Simulation summary

V4Pd in Fmmm, P = 12 GPa
functional: LDA
electronic density of states near the Fermi level (within about 0.2 eV): 1.176 states/eV per atom

TaNbRe4Mo2 in P-4m2
functional: AM05
electronic density of states near the Fermi level (within about 0.2 eV): 0.823 states/eV per atom

Y3PdNiCuSi3 in P-6, biaxially strained by +1.2% in the (0001) plane
functional: HSE06
electronic density of states near the Fermi level (within about 0.2 eV): 0.224 states/eV per atom
strain-induced change in total energy: 2.586 meV/atom
avg. in-plane stress (+ = tension): 1.946 GPa

CaLaGeSn in Amm2
functional: r2SCAN+SOC
electronic density of states near the Fermi level (within about 0.2 eV): 0.625 states/eV per atom
mean Fermi velocity ⟨v_F⟩: 3.180 10⁵ m/s

Ge3SiC2 in Imm2
functional: r²SCAN
electronic density of states near the Fermi level (within about 0.2 eV): 0.217 states/eV per atom

Fe4CoPd2Ni in I4/mmm, biaxially strained by +1.2% in the (001) plane
functional: LDA
electronic density of states near the Fermi level (within about 0.2 eV): 0.874 states/eV per atom
spin polarization P close to the Fermi level: -38.80 %
highest spin magnetic moment among all atomic sites: 2.652 Bohr magnetons
MAE (positive for easy axis): 0.006 meV/atom
K_MCA (> 0 for an easy axis): 0.078 MJ/m³
orbital moment of the most magnetic element: 0.064 Bohr magnetons

Zr3Cr2C2N3 in R3m
functional: PBEsol
electronic density of states near the Fermi level (within about 0.2 eV): 0.430 states/eV per atom
spin polarization P close to the Fermi level: 27.06 %
highest spin magnetic moment among all atomic sites: 2.236 Bohr magnetons

ScHfSn in P4/nmm
functional: LDA
electronic density of states near the Fermi level (within about 0.2 eV): 0.684 states/eV per atom